## diffusion of Cl along the (101̄2)[12̄10] symmetric tilt GB in hcp Ru
RPBE results
remark: the same calculation in r2SCAN missed its lab check
migration barrier of the Cl_Ru–V_Ru complex in the [12̄10] direction: 2.01 eV
migration barrier of the Cl_Ru–V_Ru complex in the [101̄1̄] direction: 2.66 eV
Em^[12̄10] (Cl interstitial/interstitialcy): 0.92 eV
Em^[101̄1̄] (Cl interstitial/interstitialcy): 3.43 eV